First-principles data

When LaYRh2In4 (space group #12) (superlattice period 2 + 2) is calculated with r²SCAN, the average volume per atom is 22.5 Å³/atom.